Formula, Space group, Functional, Result
rhombohedral InGa6N7, R3m, GGA-PBEsol, calculated min. direct gap 0.703 eV
Mg3Zn3S2Se4, Cm, HSE, frequency of the lowest Γ-point optical mode (negative values denote imaginary frequencies) 54.36 cm^-1